* amorphous InGaZnO4 generated with a cooling rate of 270 K/ps, Ga atom (neighbours O at 1.84, 1.85 and 1.87 Å; H at 1.65 Å; nearest metal Zn at 3.17 Å; 1.65 Å from the defect) at an O vacancy holding two H (charge +2; as one H on metal and a hydroxyl; the missing O was bonded to 1 In, 1 Ga and 2 Zn; nearest metals Ga at 1.8 Å, In at 2.1 Å, Zn at 2.4 Å, Zn at 2.5 Å and In at 3.5 Å): LAK ΔSCF on r2SCAN geometries (remark: not checked against measurements; a learned potential made the glass; without the cell's charged background, about 0.2 eV higher per unit of positive charge) Ga 2p core-level shift (CLS) from the mean Ga binding energy in the pristine film 0.57 eV